Simulation summary

When SnCuAuAg in P3m1 (-3% (0001) biaxial strain, out-of-plane dimension fixed) is calculated with DFT-LDA, the near-Fermi-level density of states (DOS, window half-width ≈ 0.2 eV) is 0.390 states/eV per atom and the Fermi velocity averaged over the Fermi surface is 9.279 10⁵ m/s.

We ran r²SCAN+rVV10 on SbBN$_{2}$ in P-6m2 and found that its near-Fermi-level density of states (DOS, window half-width ≈ 0.2 eV) is 0.510 states/eV per atom and its Fermi velocity averaged over the Fermi surface is 5.469 10⁵ m/s.